First-principles data

1. orthorhombic In3P2As (space group Pmn2_1, No. 31): DFT-LDA (remark: doubtful: it includes the strain energy of another functional's geometry) energy per atom referenced to the Pmm2 atomic arrangement -0.749 meV atom⁻¹
2. tetragonal TaBa2ScO6 (space group P4/mmm, No. 123), 67% unlike-species pairs, P4/mmm ordering: r2SCAN meta-GGA energy per atom referenced to the Pmm2 atomic arrangement -37.69 meV atom⁻¹
3. tetragonal AlGaPSb (space group I-4m2, No. 119): optB88-vdW (remark: doubtful: it includes the strain energy of another functional's geometry) energy per atom referenced to the Pmm2 atomic arrangement -0.088 meV atom⁻¹
4. monoclinic Nb4CN3 (space group C2/m, No. 12), atomic ordering with C2/m symmetry: DFT (PBEsol) (remark: doubtful: it includes the strain energy of another functional's geometry) energy per atom referenced to the Pmm2 atomic arrangement -2.837 meV atom⁻¹
5. Mo2S3Se (space group Pmc21): PBE+D3(BJ) energy per atom referenced to the Pmm2 atomic arrangement -2.230 meV atom⁻¹
6. Pb2ZrGeO6 (space group I4mm), Amm2 order with 100% unlike pairs: HSEsol (remark: doubtful: it includes the strain energy of another functional's geometry) energy per atom referenced to the Pmm2 atomic arrangement -20.98 meV atom⁻¹
7. tetragonal In2SbAs (space group P-4m2, No. 115), 67% unlike-species pairs, P-4m2 ordering: DFT-LDA (remark: doubtful: it includes the strain energy of another functional's geometry) energy per atom referenced to the Pmm2 atomic arrangement 2.322 meV atom⁻¹
8. orthorhombic GaInSc2N4 (space group Pmmm, No. 47): WC (remark: doubtful: it includes the strain energy of another functional's geometry) energy per atom referenced to the Pmm2 atomic arrangement 11.01 meV atom⁻¹